Simulation summary

With RPBE//rev-vdW-DF2, we obtain for NH2NH on EtCp-precovered Ir(211) (1.6 EtCp/nm²) (simulation cell of 1.82 nm² in the surface plane) (remark: the same calculation in rev-vdW-DF2 missed its lab check on clean surfaces) a formation energy referenced to gas-phase NH3 and H2 of 1.22 eV. Calculations on Rh(100) with adsorbed CHCH(CH)O with r²SCAN+rVV10//rev-vdW-DF2 (remark: the same calculation in rev-vdW-DF2 missed its lab check) yield a formation energy taking CH4(g), H2O(g) and H2(g) as reference states of 3.81 eV.